InGaZnO4 quenched into the amorphous state at 3 K ps⁻¹, O atom (bonded to 1 In, 1 Ga and 2 Zn at 1.84 to 2.36 Å), defect-free, melt-quenched sample 4 by HSE06 on r²SCAN geometries (remark: such values missed their lab check; a learned potential made the glass) => quadrupole coupling C_Q of ¹⁷O -4.05 MHz